When Pt substituting for Cu in AuCuGa2O4 (P-6m2) (1 in 4) is calculated with HSE06 hybrid DFT, the calculated largest energy gap near the Fermi level is 0.383 eV, the calculated energy of the lowest unoccupied state relative to the highest occupied state is 0.353 eV, the net spin magnetic moment per cell is 1 Bohr magnetons and the maximum local spin moment is 0.278 Bohr magnetons.

When V_Ti (q = 0) (next to 3 C and 3 O) in rhombohedral C3OTi4 (R-3m) (32-atom host supercell, chemical potentials taken from the elemental phases) is calculated with r2SCAN meta-GGA, the defect formation enthalpy ΔH_f is 3.51 eV.